A Na interstitial (Naᵢ) in alpha-quartz silica (P3₂21) (charge 0, spin 1/2, about C1 symmetry, nucleus: Si with 4 O at 1.69 to 1.76 Å, with the most spin) was studied in PBEsol on HSE06 geometries (remark: this charge is never the stable one; the isotropic part lacks core polarization), where its isotropic hyperfine constant a(²⁹Si) equals -1062 MHz and its ²⁹Si dipolar hyperfine coupling T (A∥ = a_iso + 2T) equals -37.1 MHz.